First-principles data

A F-on-S substitution (F_{S}) in WSeS in P-3m1 was studied in r2SCAN+rVV10 with HSE06 band edges, where its FWHM at 300 K of the luminescence from electron capture by a centre of charge +1 equals 0.33 eV.